{"compound": "bare Ru(0001)", "system": "loss peak (mostly the C-H stretch of CH3 bonded to N; the highest in wavenumber of 3 such) in the infrared difference spectrum (after less before, reacting groups only, field normal to the surface, 20 cm-1 line width) of the step NMe2* + H* → HNMe2 (earlier: HNMe2 dissociates at a bond to H), 1.0 nm² cell", "method": "r2SCAN+rVV10", "remark": "not checked against measurements; the product may have lower forms", "loss of infrared intensity per cell, expressed as that of a single line of equal height [km/mol]": 25}
{"compound": "low quartz (SiO2)", "system": "aluminum–carbon complex (AlSi–CSi), charge +1, spin 1, about C1 symmetry, nucleus: Si with 4 O at 1.60 to 1.66 Å, 1.66 Å from the atom with the most spin", "method": "DD-PBE0 on HSE06 geometries", "Voronoi spin population of the atom [electrons]": -0.003}
{"compound": "a-InGaZnO (In:Ga:Zn = 4:1:1)", "system": "O atom (neighbours Zn at 2.02 Å (which has 4 O), In at 2.13 Å (5 O), In at 2.23 Å (5 O), In at 2.26 Å (5 O); 2.54 Å from the defect) at interstitial H (charge -1; as H on metal; nearest metals In at 1.8 Å, In at 2.0 Å, In at 2.9 Å, In at 3.0 Å and Ga at 3.0 Å)", "method": "r2SCAN ΔSCF", "remark": "not checked against measurements; a learned potential made the glass; usually not the lowest form at this charge; without the cell's charged background, about 0.2 eV higher per unit of positive charge", "O 1s binding energy relative to the average for oxygen in the defect-free film [eV]": -0.61}
{"compound": "wet-etch step in which aqueous H2PO4⁻ breaks the Ge-O bond of the GeO2 cluster model Ge(OH)3-OGe(OH)3", "system": "3 further explicit waters, etchant at 1 mol/L, associative path", "method": "ωB97M-V/C-PCM//B3LYP-D4", "remark": "this method missed its lab check", "ΔG of the reactant complex vs. separated reactants (25 °C) [kJ mol⁻¹]": -28.4, "Gibbs free energy of the first transition state (Ge-O bond formation) relative to the separated reactants at 25 °C [kJ mol⁻¹]": -10.7, "relative free energy ΔG of the adduct IM1 at 25 °C (separated reactants taken as zero) [kJ mol⁻¹]": -31.5, "ΔG(separated reactants → TS2) at 25 °C (H transfer) [kJ mol⁻¹]": 13.8, "free energy of intermediate 2 (an adduct) with respect to the isolated reactants at 25 °C [kJ mol⁻¹]": 0.7, "ΔG of the product complex vs. separated reactants (25 °C) [kJ mol⁻¹]": -10.6}
{"compound": "C", "space_group": "Fd-3m", "system": "interstitial H next to interstitial H, in its lowest form at each charge", "method": "DD-r2SCAN", "relaxation volume in charge state 0 [Å3]": 7.6, "slope of the defect formation energy versus biaxial strain in the (001) plane (tensile positive) for charge state 0 [meV/%]": -397, "dE_f/dε for uniaxial stress ∥ [110] (ε > 0 in tension, q = 0, min. over orientations) [meV/%]": -287, "highest slope of formation energy vs. tensile strain among defect orientations, uniaxial stress along [110], charge 0 [meV/%]": -106}
{"compound": "MoSi2", "space_group": "I4/mmm, no. 139", "system": "tin diffusion via vacancies, on Si's site, paired with a vacancy of Si", "method": "optB86b-vdW on r2SCAN geometries", "remark": "not checked against measurements; activation energies built on it missed their lab check", "barrier to migration parallel to the (001) plane [eV]": 0.77, "upper bound on the migration barrier for three-dimensional diffusion [eV]": 1.52, "energy of the highest solute–vacancy exchange transition state above the lowest-energy solute–vacancy pair [eV]": 0.46}
{"compound": "SiH2Cl2 adsorbed on bare rutile SnO2(110)", "system": "coverage 0.78 per nm², reacted: split into SiHCl2 (on O) and H (on O), 1 Si-H bond opened", "method": "RPBE-D3//r2SCAN+rVV10", "remark": "not checked against measurements; electrons probably enter the slab's conduction band, so it's sensitive to the cell and method; depends on the slab's thickness; other products may be lower", "adsorption energy of the reacted state relative to the gas-phase molecule (negative if exothermic) [eV]": -3.32}
{"compound": "ScAl3", "space_group": "Pm-3m, no. 221", "system": "free-standing 1.02 nm thick (100) film, 5 atomic layers, both faces Al-terminated, with 6 N atoms/nm² adsorbed in an ordered layer on the top face, 300 K, current along [010]", "method": "PBEsol on rescaled r2SCAN geometries", "remark": "not checked against measurements", "width-normalized ballistic conductance [G₀/nm]": 5.88, "ballistic Landauer conductance per cross-sectional area G/A [×10¹⁵ S/m²]": 0.448, "ballistic conductance per area normalized to the bulk value": 0.766, "conductivity ratio σ/σ_bulk assuming equal, constant relaxation times": 0.574, "fraction of the adsorbate-free film's ballistic conductance along the same lattice direction": 0.852}
{"compound": "lone Ru atom adsorbed on Cu(110) with both in-plane lattice constants expanded by 3%", "method": "transition-state theory on PBEsol with r2SCAN+rVV10's prefactor", "remark": "not checked against measurements; the adatom is metastable, as it's lower once it enters or rearranges the surface; the prefactor is assumed, and may be tenfold off", "adatom-surface atom exchange rate per path at 25 °C [s⁻¹]": 2.3e+06, "adatom-surface atom exchange rate per path at 100 °C [s⁻¹]": 3.8e+07, "adatom-surface atom exchange rate per path at 250 °C [s⁻¹]": 9e+08, "adatom-surface atom exchange rate per path at 400 °C [s⁻¹]": 5.2e+09}
{"compound": "epitaxial Mo film lattice-matched in plane to single-layer WS2", "method": "r2SCAN+rVV10", "remark": "this method missed its lab check on wetting", "energy cost per film atom of growing monolayer 1 from strain-free bulk metal (negative when wetting is favoured) [eV]": 2.87, "formation energy per atom of monolayer 2 relative to the unstrained bulk metal [eV]": -0.20, "formation energy per atom of monolayer 3 relative to the unstrained bulk metal [eV]": 0.83, "areal energy cost of depositing the first monolayer from the bulk metal (negative if favorable) [J/m²]": 5.29, "energy released per atom on forming the first monolayer from free gas-phase atoms (positive if exothermic) [eV]": 3.12}
{"compound": "polar orthorhombic (Pca21) HfO2 with Sc on 3.12% of the cation sites and H on 1.56% of the anion sites", "system": "stress-free, one quasi-random Hf31ScO63H cell, single domain, axis 1 the long one and 3 along the polarization as counted from fluorite", "method": "DFT (r2SCAN)", "remark": "not checked against measurements", "stiffness matrix element C44 [GPa]": 94, "stiffness matrix element C55 [GPa]": 92, "stiffness matrix element C66 [GPa]": 133}
{"compound": "gaseous RuH(CO)4", "system": "name: tetracarbonylhydridoruthenium", "method": "ωB97X-D3(BJ)", "Ru Hirshfeld charge [e]": 0.21, "H Hirshfeld charge [e]": -0.09, "least positive Hirshfeld partial charge among the CO ligands [e]": -0.04, "most positive carbonyl ligand charge (Hirshfeld) [e]": -0.03, "Ru Hirshfeld spin population": 0.59, "H Hirshfeld spin population": 0.01}
{"compound": "EtOH adsorbed on Si(100)-(2×1), with one Cl on each dimer atom", "system": "coverage 0.85 per nm², intact", "method": "r2SCAN+rVV10", "Q_Bader(adsorbate), net [e]": 0.00, "adsorption-induced change in vacuum level, ΔE_vac [eV]": 0.31}
{"compound": "the gas-phase dissociation GeH(OMe)3 → GeH(OMe)2 + OCH3", "method": "r2SCAN-D4//ωB97X-D3(BJ)", "remark": "not checked against measurements", "0 K bond dissociation energy [eV]": 3.57}
{"compound": "thermal ALD of Rh on the Rh(111) surface from cyclopentadienylrhodium dicarbonyl and H2O2", "system": "doses: 10 Pa for 2 s then 100 Pa for 10 s, with 5 s purges", "method": "a mean-field microkinetic model on r2SCAN+rVV10//rev-vdW-DF2 (worse than guessing on published processes)", "remark": "this model missed its lab check; depends on steps whose barriers are unknown; the model has no sink for the precursor's carbon, so any that stays limits growth; the slab's lower magnetic state isn't used", "lower bound of the atomic layer deposition temperature window, scanned over 50–400 °C [°C]": 275}
{"compound": "amorphous In-Ga-Zn oxide (In:Ga:Zn = 5:1:3)", "system": "Zn atom (with a share of the trapped electrons; neighbours O at 1.98, 2.02 and 2.09 Å; nearest metal In at 2.64 Å; 2.36 Å from the defect) at interstitial H (charge -1; as a hydroxyl; nearest metals Zn at 2.4 Å, Zn at 2.5 Å, In at 2.5 Å, In at 2.9 Å and In at 3.3 Å)", "method": "LAK on r2SCAN geometries", "remark": "such values missed their lab check; a learned potential made the glass; it may ionize in a larger cell; metals trap two of the electrons, and in HSE06 such forms are almost never as stable as charge +1; includes a lasting rearrangement of the glass", "⁶⁷Zn quadrupolar coupling constant C_Q [MHz]": -18.8, "quadrupolar asymmetry parameter ηQ": 0.20}
{"compound": "m-HfO2", "system": "nitrogen–silicon complex (NO–SiHf), charge +3, on the O site with 3 Hf at 2.04 to 2.14 Å, atom: Si with 4 O at 1.71 to 1.80 Å and 1 N at 1.82 Å, part of the defect", "method": "PBEsol ΔSCF on r2SCAN geometries", "remark": "such values missed their lab check; the frozen core may make Si's shifts 10 to 20% too large", "ΔEB(Si 2p) relative to Si_Hf (q = 0) [eV]": 0.64}
{"compound": "1T-PtS2 monolayer, free-standing, with adjacent upper-face and lower-face S vacancies at minimum separation and one Pd atom", "method": "rev-vdW-DF2 on r2SCAN+rVV10 geometries", "remark": "not checked against measurements; the empty opening is metastable", "penetration barrier through the sheet from the landing site [eV]": 2.17}
{"compound": "non-crystalline Al2O3 with 7.2 surface OH groups per square nanometer", "system": "reaction O-H* + MoOCl4 → O-MoOCl3* + HCl, 1.11 nm² cell, gas at 10 Pa", "method": "transition-state theory on optB88-vdW//r2SCAN+rVV10", "remark": "r2SCAN+rVV10 missed its lab check on sticking probabilities; one patch of a glass that a learned potential made; other bonds change too; the slab has a lower form", "log10 of the reverse rate constant in s⁻¹ at 250 °C": 8.0, "log10 of the reactive sticking coefficient at 250 °C": 0.0}
{"compound": "the aqueous cleavage of the Al-O bond of [Al(OH)3-OSi(OH)3]⁻ (a cluster model of a silicate of Al) by H2O2 (keeping its O-O bond)", "system": "3 further explicit waters, etchant at 1 mol/L, an alternative to the lowest path found, a path on which the metal first binds the new group", "method": "ωB97M-V/SMD//B3LYP-D4", "remark": "this method missed its lab check; the metal has fewer neighbors than in many solids, so may react far more easily than its film; the metal may hold too few waters; ωB97M-V's barriers on metals are below measured ones; forms with a further bridge, which can be much lower, were left out", "free energy of activation ΔG_act (25 °C, max. rise from reactants or any prior minimum) [kJ mol⁻¹]": 83.3}
{"compound": "amorphous InGaZnO4 (cooled at 3 K/ps)", "system": "O atom (bonded to 1 In, 1 Ga and 1 Zn at 1.84 to 2.12 Å), defect-free, quenched sample 7", "method": "HSE06 on r2SCAN geometries", "remark": "such values missed their lab check; a learned potential made the glass; the sign means little, as η is near 1", "¹⁷O NMR quadrupolar coupling parameter C_Q [MHz]": -3.74}
{"compound": "polar orthorhombic (space group No. 29) ZrO2 with Y on 6.25% of cation sites, compensating V_O on 1.56% and uncompensated V_O on 1.56% of O sites", "system": "stress-free, one quasi-random Zr30Y2O62 cell, uniform polarization reversal through the tetragonal structure", "method": "r2SCAN+rVV10", "remark": "not checked against measurements", "ΔEsw (switching barrier) [meV per formula unit]": 37.8, "relative energy of the reversed state (initial state = 0, dopants not redistributed) [meV per formula unit]": 22.1, "½ΔP on switching, c-axis component [μC/cm²]": 48.1}
{"compound": "the gas-phase dissociation Mo(NMe2)2⁺ → Mo(NMe2)⁺ + NMe2", "method": "ωB97M-V//ωB97X-D3(BJ)", "remark": "not checked against measurements", "D(0 K) [eV]": 3.41}
{"compound": "gas-phase reaction Cr(PF3)2⁻ → Cr(PF3) + PF3⁻", "method": "ωB97M-V//ωB97X-D3(BJ)", "remark": "not checked against measurements", "D(0 K) [eV]": 2.00}
{"compound": "2H-phase WSe2 (P63/mmc) with 2% Ta-for-W substitution (dopant concentration 3.2×10²⁰ cm⁻³)", "system": "bulk layered crystal, periodic array of neutral dopants, at the undoped r2SCAN+rVV10 lattice, no spin-orbit coupling", "method": "LAK on r2SCAN+rVV10 geometries", "remark": "the same calculation in HSE06 missed its lab check", "calculated bandgap shift of the undoped host with the same number of holes and a uniform compensating background [eV]": 0.001}
{"compound": "the gas-phase reaction Se(NiPr2)2 → Se(NiPr2) + NiPr2", "method": "PBE0-D3(BJ)", "reactant Se-N distance to the leaving group [Å]": 1.834, "total Wiberg-Mayer bond order to the leaving ligand": 0.90, "k_rel (relaxed force constant) of the bond undergoing dissociation [N/m]": 224, "Σq_Bader over the atoms of the leaving ligand, reactant state [e]": -0.38, "electronic bond dissociation energy without fragment relaxation [kJ mol⁻¹]": 180}
{"compound": "Al surface vacancy on CsCl-structured NiAl(211) with mixed Al–Ni termination", "system": "ideal cut", "method": "DFT (r2SCAN)", "remark": "not checked against measurements", "effective formation energy (stoichiometric bulk reference, 300 °C) [eV]": 0.67}
{"compound": "bixbyite In2O3", "system": "vacancy–hydrogen complex (V_In–H_i), charge -2, C1 symmetry, atom: the defect's H, with 1 O as neighbours", "method": "DFT (r2SCAN)", "highest local vibrational mode (LVM) frequency with only this atom allowed to move [cm⁻¹]": 3209, "second-highest vibrational wavenumber from the single-atom partial Hessian (all other atoms frozen) [cm⁻¹]": 962, "Einstein wavenumber along the softest principal axis (all other atoms fixed) [cm⁻¹]": 730}
{"compound": "the B20 CoSi(001) / 7.8 N atoms per nm² / B20 CoSi(001) junction", "system": "listed from the bottom up, close-packed rows parallel", "method": "DFT (r2SCAN)", "remark": "an idealized interface; a lower structure may exist", "Bader charge of interlayer N, averaged over atoms [e]": -2.09, "minimum N-Si internuclear distance [Å]": 1.75, "minimum N-Co internuclear distance [Å]": 1.83}
{"compound": "the sublimation ZnCl2(s) → ZnCl2(g)", "system": "framework structure, space group Pna21, 4 formula units per primitive cell", "method": "rev-vdW-DF2", "remark": "this method missed its lab check on differences between like compounds; probably too high, as the crystal has no thermal expansion or disorder", "molar entropy of sublimation at T = 298 K and p = 1 bar [J/(mol K)]": 165}
{"compound": "oxygen vacancy in amorphous mixed In–Ga oxide, metal ratio In:Ga = 1:1", "system": "Fermi level at the conduction band minimum, against ½O2", "method": "HISS", "remark": "a learned potential made the glass; not checked against measurements; some of its traps are shallow in r2SCAN, and may ionise in a larger cell", "standard deviation of the defect formation energy across sites (q = 0) [eV]": 0.52}
{"compound": "rutile (TiO2)", "system": "interstitial magnesium atom (Mg_i)", "method": "hybrid DFT (HSE06)", "remark": "a lower state may be missing; the host's gap is unsure; this method missed its lab check", "(+2/+1) CTL above the VBM [eV]": 3.28, "(+2/+1) CTL below the CBM [eV]": 0.13}